Interstitial vanadium in diamond cubic elemental silicon (charge +1, spin 2, about D2d symmetry, nucleus: Si with 4 Si at 2.35 to 2.41 Å and 1 V at 2.74 Å, 2.74 Å from the atom with the most spin, mean of 4 alike) was studied in DD-PBE0 on HSE06 geometries (remark: the ground state is unsure), where its Voronoi atomic spin population ρ equals 0.086 electrons.